Simulation summary

RbUO2(AsO4) [C2/c] by hybrid DFT (HSE06) => theoretical least direct gap 4.49 eV, theoretical band gap with spin-orbit coupling 4.19 eV, theoretical least direct gap with spin-orbit coupling 4.19 eV
CsCrF4 [P-62m] by hybrid DFT (HSE06) => theoretical least direct gap 5.08 eV
MgSO4 [I-4] by hybrid DFT (HSE06) => theoretical least direct gap 7.49 eV, theoretical band gap with spin-orbit coupling 7.49 eV
NiFeV4O12 (nickel iron vanadium oxide) [C2] by hybrid DFT (HSE06) => theoretical least direct gap 1.82 eV